First-principles data

r²SCAN+rVV10 predicts that HF-exposed β-Si₃N₄(0001) with 6.0 OH/nm² and 6.0 NH/nm², after 4.0 HF/nm² had adsorbed (1.50 nm^2 surface supercell) (remark: a rebuilt layer, which a real surface needn't reach; from a provisional projection; the starting surface has a lower form) has a bond-averaged F-Si ICOHP for added F atoms with Si coordination number 1 of -8.78 eV and a mean F-Si bond order (ICOBI) for added F bonded to 1 Si of 0.64.